Calculated properties

Hf0.62Nb0.23Sc0.1Zr0.05O2.065 glass by r2SCAN+rVV10 (remark: a learned potential made the glass) → harmonic heat capacity at 500 K 0.391 J/g·K, harmonic heat capacity at 600 K 0.404 J/g·K